Within r²SCAN, Ta at the Σ5 (310)[001] symmetric tilt grain boundary in bcc W (substituting for W, 6.3 solute atoms per nm²) is found to have a shortest Ta-W distance of 2.74 Å, a shortest Ta-Ta distance of 3.17 Å, a Bader charge of the Ta solute of 0.77 e and an expansion normal to the boundary, relative to the clean one of 0.10 Å.